DFT results

delafossite copper(I) gallium oxide (R$\bar{3}$m) by DFT-r2SCAN → magnetic moment 0.00 Bohr magnetons per atom
FeSb$_2$O$_4$ (P4$_2$/mbc) by r²SCAN+U → magnetic moment 0.00 Bohr magnetons per atom
dititanium trioxide (Ti$_2$O$_3$) (C2/c) by r²SCAN+U (remark: the magnetic order is undecided) → magnetic moment 0.00 Bohr magnetons per atom
LaCa$_2$KF$_8$ (I4/mmm) by DFT-r2SCAN → magnetic moment 0.00 Bohr magnetons per atom